| Crystal | Case | Functional | Remark | C_Q(¹⁷O) [MHz] |
|---|---|---|---|---|
| melt-quenched amorphous InGaZnO₄ (quench rate 3 K/ps) | O atom (bonded to 1 In, 2 Ga and 1 Zn; 3.23 Å from the defect) at interstitial H (charge +1; as a hydroxyl; nearest metals In at 2.3 Å, Zn at 2.4 Å, Zn at 2.4 Å, Ga at 2.7 Å and In at 2.8 Å) | LAK on r²SCAN geometries | such values missed their lab check; a learned potential made the glass; includes a lasting rearrangement of the glass | -2.46 |